Calculations on ordered Mg$_{0.4}$Zn$_{0.6}$S$_{0.8}$Se$_{0.2}$ (Imm2, No. 44) with r2SCAN (remark: without LO-TO splitting) yield a top optical phonon of 411 cm-1.
With r2SCAN, we obtain for Ba$_2$IrO$_4$ (I4/mmm, No. 139) ([100]–[001] shear strain: +1.2%) a density of states within about 0.2 eV of the Fermi level of 0.504 states/eV per atom, an energy relative to the unstrained cell of 0.299 meV/atom and a shear stress of 0.522 GPa.
With mBEEF, we obtain for K3RbSeTe (R3m) an energy of formation of -1.22 eV/atom.
With PBEsol, we obtain for AlAuLaPt (R3m, No. 160) an elastic constant C13 of 83.79 GPa, an elastic constant C33 of 112.3 GPa, an elastic constant C44 of 23.46 GPa, a Drude plasma energy (mean over directions) of 5.140 eV, a Drude plasma energy (in the basal plane) of 5.698 eV and a Drude plasma energy (along c) of 3.785 eV.
Calculations on ordered In$_{0.6}$Al$_{0.4}$As$_{0.4}$P$_{0.6}$ (Imm2, No. 44) with HISS+SOC yield a calculated smallest direct gap of 1.903 eV.
Calculations on nickel oxide (NiO) (R$\bar{3}$m, No. 166) with LDA yield a net moment of 0.00 μB/atom.
Calculations on ordered Cs$_{0.5}$Rb$_{0.5}$SnF$_3$ (Amm2, No. 38) with HSE06 (remark: doubtful) yield a hole mass (harmonic mean over directions) of 0.906 m_e.
With r2SCAN, we obtain for AsCa$_4$I$_2$P (P2/m, No. 10) a static permittivity of 11.6.
With AM05, we obtain for CaSc$_3$ (P$\bar{6}$m2, No. 187) a lowest optical phonon at the zone centre (negative if imaginary) of 51.70 cm⁻¹.
With r2SCAN, we obtain for LaSi$_3$ (Pmmn, No. 59) an energy of formation of -0.25 eV/atom.
With r2SCAN, we obtain for cubic calcium metasilicate perovskite (Pm$\bar{3}$m, No. 221) a lattice constant a of 3.571 Å, a density of 4.236 g/cm³, a mean distance to the nearest neighbour of 1.933 Å, a shortest distance from O to its first shell of neighbours of 1.785 Å and a longest distance from O to its first shell of neighbours of 1.785 Å. In the lab, it shows a density of 4.258 g/cm³ (cubic perovskite, zero-pressure value from Birch-Murnaghan fit to high-pressure data, diamond-anvil X-ray diffraction).
Calculations on CaMg$_6$N$_6$Sr$_2$ (P$\bar{3}$1m, No. 162) with HSE06 yield a calculated band gap of 2.97 eV.
With PBEsol, we obtain for HfIrMoZr (F$\bar{4}$3m, No. 216) a density of states within about 0.2 eV of the Fermi level of 0.831 states/eV per atom, a mean Fermi velocity of 3.887 10⁵ m/s, a shear modulus (Hill average) of 88.49 GPa, a Young's modulus (Hill average) of 231.4 GPa, an elastic constant C11 of 347.8 GPa and an elastic constant C12 of 126.2 GPa.
Calculations on MgO$_8$S$_2$Sr (R$\bar{3}$, No. 148) with PBEsol yield a volume of 11.7 Å³/atom.
Calculations on wurtzite zinc selenide ([11$\bar{2}$0]–[1$\bar{1}$00] shear strain: +5.4%) with Stillinger-Weber (force field) yield an energy relative to the unstrained cell of 5.826 meV/atom and a shear stress of 1.552 GPa.
Calculations on Ta2MoSi6 (C222) with PET-OMat-S (machine-learned potential) yield a volume of 14.3 Å³/atom.